DFT results

GeBr4 (P21/c) was studied in r2SCAN+D3(BJ) (remark: doubtful), where its hole mass (harmonic mean over directions) equals 3.195 m_e.

Within DFT (LDA), ScAl5N6 (R3) (+1% biaxial strain in the (11-20) plane) (remark: doubtful) is found to have a hole mass (harmonic mean over directions) of 2.086 m_e.

ScGa2B3N6 (P3m1, trigonal) was studied in DFT-PBE, where its hole mass (harmonic mean over directions) equals 0.634 m_e.

Sn3S4Se2 (Cm, monoclinic) (under biaxial strain of -0.75% in the (001) plane) was studied in PBE+D3(BJ), where its hole mass (harmonic mean over directions) equals 0.890 m_e, its energy relative to the unstrained cell equals 1.166 meV/atom and its mean in-plane stress, positive in tension equals -1.045 GPa.

Within DFT (LDA), Ag3PO4 (C2/c) (-2% biaxial strain in the (010) plane) is found to have a hole mass (harmonic mean over directions) of 1.559 m_e.

Within mBJ, CsLiNiF6 (F-43m) (remark: doubtful) is found to have a hole mass (harmonic mean over directions) of 3.760 m_e.

Within DFT-r2SCAN, SnSi2GeO8 (C2) is found to have a hole mass (harmonic mean over directions) of 3.408 m_e.

Within DFT-r2SCAN, InYSr2Se5 (Cmc2_1, orthorhombic) (fixed Ba2YInSe5 cell) is found to have a hole mass (harmonic mean over directions) of 0.667 m_e.

AlCuCl2Br2 (Cm, monoclinic) (uniaxially strained by -2% along [010]) was studied in DFT (LDA) (remark: doubtful), where its hole mass (harmonic mean over directions) equals 2.071 m_e.

MgSe2O5 (C2/c, monoclinic) was studied in DFT-PBEsol, where its hole mass (harmonic mean over directions) equals 1.911 m_e, its shear modulus (Hill average) equals 31.01 GPa, its Young's modulus (Hill average) equals 76.40 GPa, its Poisson's ratio (Hill average) equals 0.232 and its longitudinal speed of sound in a polycrystal equals 4.648 km/s.

Within mBJ, Zn5Mg3O8 (Cm, monoclinic) is found to have a hole mass (harmonic mean over directions) of 1.296 m_e.

Within DFT-r2SCAN, SnSi4Ge5 (Cm, monoclinic) is found to have a hole mass (harmonic mean over directions) of 0.142 m_e.

Within DFT-PBEsol, Al3In4P3As4 (R3m, rhombohedral) (under biaxial strain of -0.5% in the (0001) plane) is found to have a hole mass (harmonic mean over directions) of 0.149 m_e, an energy relative to the unstrained cell of 0.562 meV/atom and a mean in-plane stress, positive in tension of -0.715 GPa.

Within DFT (LDA), CdMgV2O7 (C2) (remark: doubtful) is found to have a hole mass (harmonic mean over directions) of 2.281 m_e.

Within DFT-PBEsol, HfZr4O10 (R-3m, rhombohedral) (under biaxial strain of -1% in the (0001) plane) is found to have a hole mass (harmonic mean over directions) of 0.713 m_e, an energy relative to the unstrained cell of 2.068 meV/atom and a mean in-plane stress, positive in tension of -3.105 GPa.

HfSiO4 (P2, monoclinic) ([001], [010] shear strain component = +4.5%) was studied in DFT-PBEsol (remark: doubtful), where its hole mass (harmonic mean over directions) equals 2.342 m_e.